PdCu2Au2 [C2/m]
functional: DFT (LDA)
remark: doubtful: it includes the strain energy of another functional's geometry
energy of mixing from PdCu4 and PdAu4 in the I4/m structure: -11.67 meV/atom